First-principles data

[PBEsol + non-self-consistent spin-orbit coupling on rescaled r2SCAN geometries] PtAl in P2₁3, isolated [110] nanowire with a diameter of 0.46 nm, made, 8 atoms/cell, cell formula Al₄Pt₄, 300 K, I ∥ wire axis (remark: not checked against measurements; partly reconstructed from the ideal cut; gapped, so only thermal carriers conduct and the value is very unsure): conductance in the ballistic limit = 0.103 G₀, ballistic Landauer conductance per cross-sectional area G/A = 0.0475 ×10¹⁵ S/m², ballistic conductance per unit area normalised by its bulk value = 0.238, bulk-normalized conductivity (CRTA, same τ as bulk) = 0.143
[rev-vdW-DF2] one scandium atom incorporated on the cobalt sublattice of CoSi₂ at 0.7 Å below the silicon-terminated (111) face, relaxed Sc position: off-site (remark: metastable, as a structure with a displaced host atom lies lower): h_Sc above the clean-surface top atomic plane = 0.15 Å, distance of Sc from the ideal lattice position = 0.84 Å, distance from the scandium atom to its nearest silicon neighbor = 2.65 Å, Bader charge of the scandium atom = 1.36 e, max. host atom displacement = 0.64 Å
[HSE06 on r2SCAN geometries] amorphous Ga2O3, Ga atom (neighbours O at 1.85, 1.85, 1.88 and 1.90 Å; nearest metal Ga at 2.95 Å; 4.99 Å from the defect) at an O vacancy (charge +1; the missing O was bonded to 3 Ga; nearest metals Ga at 1.7 Å, Ga at 2.1 Å, Ga at 2.4 Å, Ga at 3.2 Å and Ga at 3.4 Å) (remark: not checked against measurements; a learned potential made the glass; this method's Ga and In couplings were 30 to 70% too small in two measured radicals; the isotropic part lacks core polarization; this form is never the stable one in HSE06): isotropic component of the ⁶⁹Ga hyperfine coupling tensor = 102 MHz, ⁶⁹Ga hyperfine tensor eigenvalue closest to zero = 99.0 MHz, ⁶⁹Ga hyperfine coupling Ayy (intermediate-magnitude principal value) = 99.0 MHz, largest-magnitude principal component of the gallium-69 hyperfine interaction = 107 MHz
[PBE0-D3(BJ)] the gas-phase reaction Sc(OiPr)3 + NH3 → Sc(NH2)(OiPr)2 + iPrOH: imaginary frequency of the transition state (absolute value) = 651 cm⁻¹, N···H separation in the TS structure for the bond undergoing scission = 1.457 Å, Sc···O separation in the TS structure for the bond undergoing scission = 2.131 Å, forming O-H bond length in the transition state = 1.117 Å, forming Sc-N bond length in the transition state = 2.147 Å
[r2SCAN+rVV10] bare copper(111), reaction [C6H8]H* + RuO4 → [C6H8]ORuO2(OH)* at a full inhibitor layer of 1-hexyne (bound by BuCCH → C6H9* + ½ H2; 6.1 per nm²), A = 1.48 nm² per cell (remark: an unconfirmed saddle): r‡(H–O) for the reacting atoms = 1.09 Å, r‡(C–O) for the reacting atoms = 2.24 Å, r‡(C–H) for the reacting atoms = 1.52 Å
[ωB97M-V/SMD//B3LYP-D4] aqueous cleavage of the In-O bond of In(OH)2(H2O)-OSn(OH)3 (a cluster model of an oxide of In, Ga, Zn or Sn, such as IGZO or ITO) by water, +3 explicit H2O, pure H2O, hydrolysis (remark: this method missed its lab check; the metal has fewer neighbors than in many solids, so may react far more easily than its film; the metal may hold too few waters; ωB97M-V's barriers on metals are below measured ones; forms with a further bridge, which can be much lower, were left out): Gibbs free energy barrier at 25 °C (largest rise from the reactants or any preceding minimum) = 36.7 kJ/mol, log10(k_Eyring/s⁻¹) per bond at 25 °C in pure water = 6.4
[transition-state theory on rev-vdW-DF2//r2SCAN+rVV10 (no better than guessing on published processes)] bare Ru(0001) versus β-Si3N4(0001) with 6.0 OH and 6.0 NH per nm², initial uptake of tricarbonyl(trimethylenemethane)ruthenium after the inhibitor aniline (100 Pa; a full layer wherever it stays), precursor at 10 Pa (remark: this method missed its lab check on sticking probabilities; first steps on ideal surfaces, not a film's selectivity; the slab has a lower form; this approach missed its lab check on selectivity; uptake on Ru(0001) may be too high; uptake on hydroxylated Si3N4 may be too low): log10(rate on Ru(0001) / rate on hydroxylated Si₃N₄) at 150 °C = 15.1
[rev-vdW-DF2] gamma-MoC in P6̄m2 (remark: not checked against measurements): free energy of formation at 200 °C from harmonic phonons = -0.206 eV per atom, free energy of formation at 300 °C from harmonic phonons = -0.203 eV per atom, free energy of formation at 400 °C from harmonic phonons = -0.201 eV per atom
[BEEF-vdW on rescaled rev-vdW-DF2 geometries] F adsorbed on Pd(100), F coverage 1.6 atoms/nm², lowest-energy site (remark: the same calculation in rev-vdW-DF2 missed its lab check on pure metals): adsorption energy (F taken from gaseous HF minus ½ H2, negative if exothermic) = 0.28 eV
[a mean-field microkinetic model on rev-vdW-DF2 (worse than guessing on published processes)] thermal atomic layer deposition of CoAl from CoH(PF₃)₄, followed by Al(CH₃)₃ and then H₂, on the mixed Al/Co-terminated CoAl(110) surface, doses: 10 Pa for 2 s then 100 Pa for 10 s then 100 Pa for 10 s, with 5 s purges (remark: this model missed its lab check; growth from the precursor alone may be false; no growth of CoAl, with solid C favoured; that may be false, as this functional puts deposition too far uphill; not yet steady): net Al growth per cycle at 300 °C = 0.97 atoms/nm², net Co growth per cycle at 300 °C = 0.026 atoms/nm²
[TASK on r2SCAN+rVV10 geometries] 2H-MoSe₂ (P63/mmc) with a substitutional Nb_Mo density of 6.7×10²⁰ cm⁻³ (4.17% of the Mo sublattice), bulk layered structure, periodically repeated neutral impurities, r2SCAN+rVV10 lattice of the pure host, spin-orbit coupling not included (remark: not checked against measurements): number of mobile holes per impurity atom = 1
[transition-state theory on optB88-vdW//r2SCAN+rVV10] bare ruthenium(0001), (cyclopentadienyl)tris(dimethylamido)hafnium adsorbed on a full inhibitor layer of 2,2,6,6-tetramethyl-3,5-heptanedione (enol) (bound by Hthd → C11H19O2* + ½ H2; 1.9 per nm²), A = 1.57 nm² per cell (remark: not checked against measurements; with estimated vibrations): log10 of the first-order rate constant for molecular desorption in s⁻¹ at 150 °C = 10.0, log10 of the first-order rate constant for molecular desorption in s⁻¹ at 250 °C = 11.7, log10 of the first-order rate constant for molecular desorption in s⁻¹ at 350 °C = 12.9
[r²SCAN] HfN in Fm-3m, Au on N's site: net Bader charge of gold = -1.76 e, μ(Au) = 0.0 μB, defect relaxation volume = 18.8 Å³, minimum Au-Hf distance = 2.50 Å, minimum Au-N distance = 3.25 Å
[rev-vdW-DF2] Ni(CH3N(CH3)CH2C(CH3)O)(dmap) adsorbed on Ni-terminated δ-Ni2Si(100) (axes b < a < c), dmap: 1-dimethylamino-2-propoxide: shortest adsorbate-surface Ni-Ni bond length = 2.36 Å, nearest-neighbour Ni_ads–Si_surf distance = 2.37 Å, nearest-neighbour O_ads–Si_surf distance = 1.77 Å, nearest-neighbour N_ads–Ni_surf distance = 2.05 Å, nearest-neighbour C_ads–Ni_surf distance = 2.07 Å, nearest-neighbour O_ads–Ni_surf distance = 1.93 Å
[vdW-DF2] hexafluorobutadiene adsorbed on Mo(110), with half a layer of O in threefold hollows (2×1), coverage 0.89 per nm², intact (remark: a bond of the surface opens): shortest interfacial C-Mo bond, adsorbate C to substrate Mo = 2.28 Å
[rev-vdW-DF2//r2SCAN+rVV10] H-covered GaP(001), 2×2 reconstructed, reaction PH3(g) + H* → PH2* + H2(g) (exchange with a surface group; the molecule's H atom bonds to the surface group's H atom, and the rest of the molecule stays on the surface) at a surface P atom, one H per dimer, 1.18 nm² cell (remark: not checked against measurements): adsorption energy of the reactant before it reacts (negative values mean binding) = -0.29 eV, E_rxn (separated products vs. separated reactants) = 0.28 eV, reaction energy ΔE, separated reactants → adsorbed products (before desorption) = 0.22 eV, energy needed to release the adsorbed product into the gas phase = 0.06 eV